compound  symmetry  theory  electrons per atom (filled shells, Sn 5s)  band centre from the Fermi level (filled shells, Sn 5s) [eV]  electrons per atom (filled shells, Sn 5p)  band centre from the Fermi level (filled shells, Sn 5p) [eV]
Pt₃Ga₂Sn  #11  r2SCAN  1.4  -7.77  2.4  -3.82